- Bi₂In₄Sr [C2/m, monoclinic]: N12 theoretical VBM–CBM gap 0.00 eV